wurtzite zinc monoxide in P6₃mc, No. 186, substitutional Ag on the Zn site next to substitutional In on the Zn site, charge 0, atom: Ag with 4 O at 2.25 to 2.37 Å, part of the defect | r2SCAN ΔSCF (remark: such values missed their lab check, which had only other elements) | Ag 3d core-level binding energy shift relative to substitutional Ag on the Zn site in charge state -1: 0.49 eV | Ag 3d initial-state CLS vs. Ag_Zn (q = -1): 0.52 eV | final-state relaxation contribution to the Ag 3d BE shift (reference: Ag on the Zn sublattice at charge -1): -0.03 eV